DFT results

Within HSE06 ΔSCF on r²SCAN+rVV10 geometries, an O atom (in CHNO; bonded to C; accepting 2 H bonds from O) of reacted HNCO (turned into CH2NO2 (with OH from the slab, on Si)) on α-cristobalite SiO$_{2}$ (101) with silanol number α$_{OH}$ = 4.9 nm⁻² (single silanols) (surface coverage 0.61 nm⁻²) (remark: its lab check passed, but had no case like this; other products may be lower) is found to have a BE(O 1s) relative to E$_{vac}$ of the surface prior to adsorption (single-line experimental calibration) of 537.86 eV and an O 1s binding energy shift relative to the substrate peak of -0.09 eV. Within r²SCAN ΔSCF on r²SCAN+rVV10 geometries, a surface O atom (bonded to 3 Hf, and to Zn of the adsorbate; 1.6 Å below the adsorbate-free surface's top heavy atom) beside intact adsorbed ZnEt2 on hydroxylated (-111) face of monoclinic-phase HfO$_{2}$ bearing 2.3 terminal and 2.3 bridging OH groups per square nanometer (surface coverage 0.76 nm⁻²) (remark: its lab check passed, but had no case like this) is found to have a BE(O 1s) relative to E$_{vac}$ of the surface prior to adsorption (single-line experimental calibration) of 534.95 eV, an O 1s binding energy shift relative to the substrate peak of -0.25 eV, an O 1s initial-state shift vs. the substrate line of -0.26 eV and a relaxation contribution to the O 1s chemical shift with respect to the substrate peak of 0.01 eV.